La2Ni3PdGe4 (P-4m2) by DFT (r2SCAN) => interband ε2 (3 eV) 11, interband ε2 (5 eV) 8.7
Mg3Rh2IrSn3 (P-62m, #189) by DFT (r2SCAN) => mean Bader basin volume (Mg) 5.5 Å³, mean Bader basin volume (Rh) 22.9 Å³, mean Bader basin volume (Ir) 28.9 Å³, mean Bader basin volume (Sn) 22.4 Å³
C10H21ClN2O (P21) by r²SCAN+rVV10 => distance to the next valence band 0.00 eV
NbNiCuIn (F-43m, #216) by DFT (r2SCAN) => energy of formation -0.08 eV/atom
Sc5Au6Al (Immm, #71) by DFT (r2SCAN) => mean Bader charge (Sc) 1.65 e, mean Bader charge (Au) -1.64 e, mean Bader charge (Al) 1.60 e
Tl2MnBr4 (P21/m) by hybrid DFT (HSE06) => sizes of the largest moments within atomic spheres (Mn) 4.39 μB
TlMoO2F3 (Imma, #74) by r²SCAN+rVV10 => electron density of states mass 3.3 m_e, effective density of conduction states at 300 K 1.5e+20 per cm³, distance to the next conduction band 0.31 eV, hole mass 2.3 m_e, hole density of states mass 3.6 m_e, effective density of valence states at 300 K 1.7e+20 per cm³
Cs3PmTm2S6 (C2/m, #12) by r²SCAN+rVV10 (remark: 4f levels left out) => energy above hull 7 meV/atom, density 5.20 g/cm³
CoRhIr2 (I-4m2, #119) by DFT (r2SCAN) => energy of formation 0.00 eV/atom
BaCo6As4 (I4/mmm) by DFT (r2SCAN) => absorption of a small sphere in water (400 to 700 nm) 21 μm²/μm³, absorption of a small sphere in water (700 to 1350 nm) 6.0 μm²/μm³
MoMnGaC (P-6m2) by DFT (r2SCAN) => wavelength (dip in reflectance) 530 nm, reflectance (dip in reflectance) 44 %
C4H2CuN2O2 (C2/c, #15) by hybrid DFT (HSE06) => calculated least direct gap 3.77 eV
YMn3Pd12 (P4/mmm, #123) by DFT (r2SCAN) => net moment 0.00 μB/atom
BiMgIn2O6 (R3, #146) by DFT (r2SCAN) => electrons per atom (filled shells, In 5p) 0.7, band centre from the valence band top (filled shells, In 5p) -4.08 eV, electrons per atom (filled shells, O 2p) 5.0, band centre from the valence band top (filled shells, O 2p) -3.14 eV
NaH2PO4 (P21/c, #14) by DFT (r2SCAN) => gap slope with pressure 108 meV/GPa, calculated gap slope with log volume -3.58 eV, calculated least direct gap slope with log volume -4.05 eV, hydrostatic bulk modulus 33.2 GPa
MnCuP (Pnma) by DFT (r2SCAN) => log moment slope with log volume 0.58, hydrostatic bulk modulus 100 GPa
BiCo2F9 (C2, #5) by r²SCAN+U => energy above hull 44 meV/atom, density 5.03 g/cm³, formation energy with spin-orbit coupling -2.201 eV/atom
MgPd7Se2 (I4/mmm, #139) by DFT (r2SCAN) => nearest neighbours (Pd–Se) 2.53 Å, nearest neighbours (Mg–Pd) 2.79 Å, nearest neighbours (Pd–Pd) 2.79 Å
RbLiSiAs2 (C2/m) by r²SCAN+rVV10 shifted to the HSE06 gap => calculated onset above band gap 0.29 eV, onset of direct absorption at 10 per μm 2.65 eV, direct absorption at 589 nm 2.5 per μm, efficiency of an ideal solar cell 0.5 μm thick by direct absorption 14.2 %
Mn2NiPtSb2 (R3m, #160) by DFT (r2SCAN) => electrons per atom (filled shells, Sb 5s) 1.7, band centre from the Fermi level (filled shells, Sb 5s) -10.14 eV, electrons per atom (filled shells, Sb 5p) 3.8, band centre from the Fermi level (filled shells, Sb 5p) -3.91 eV
LaAu2GaAl (P4/nmm, #129) by DFT (r2SCAN) => colour CIELAB (L*) 80, colour CIELAB (a*) -3, colour CIELAB (b*) 8, colour CIELAB (C*) 9
Rb2LiCaCl5 (Cmc21, #36) by r²SCAN+rVV10 => distance to the next valence band 0.00 eV
ZrAs2O7 (Pnnm) by DFT (r2SCAN) => nearest neighbours (As–O) 1.65 Å, nearest neighbours (Zr–O) 2.06 Å
NbBi2 (I4/mcm) by r²SCAN+rVV10 => states at the Fermi level 0.68 per eV per atom